The neutral point defect Va(Si) (site 2 of 6) in Si6C5Ge (P1, No. 1) (36 atoms per supercell) was studied in DFT-PBEsol, where its density of states within about 0.4 eV of the Fermi level equals 0.204 states/eV per atom.
The point defect Bi(Ti) in a sheet of TiSe2 (titanium diselenide) (with 25% bismuth) was studied in PBEsol+SOC (remark: doubtful), where its density of states within about 0.4 eV of the Fermi level equals 0.368 states/eV per atom.